Simulation summary

Crystal; Space group; Theory; Calculated full band gap of the gapped spin channel [eV]
ordered Sr0.5Ca3.5Mn3TiO10; P1; r²SCAN+U; 2.10